Simulation summary

formula & space group & functional & lowest zone-center optical phonon frequency (negative if imaginary) [cm-1] \\
\hline
Rb2CrBr4 & I4/mmm & PBEsol & 46.35 \\